Computed values

According to r2SCAN, an O vacancy with added S near the interface of amorphous HfO2 on amorphous InGa3Zn2O8 (0.2 Å into the amorphous HfO2 from interface 1) (remark: one site in one model; a metastable level in HSE06; the glass itself may hold the carrier; includes a wider rearrangement of the stack; its depth differs with its charge; the same calculation in HSE06 missed its lab check) has a thermodynamic transition level ε(+3/+2) relative to the valence band maximum of amorphous InGa₃Zn₂O₈ of 0.95 eV.

According to HSE06, an O vacancy with added 2 H near the interface of amorphous Al2O3 on amorphous InGa3Zn2O8 (2.6 Å into the amorphous InGa3Zn2O8 from interface 1) (remark: one site in one model; one charge is only metastable; the glass itself may hold the carrier; the passivant doesn't stay bonded at the defect; includes a wider rearrangement of the stack; an unsure charge correction; its depth differs with its charge; this method missed its lab check) has a thermodynamic transition level ε(+4/+3) relative to the valence band maximum of amorphous InGa₃Zn₂O₈ of 3.07 eV.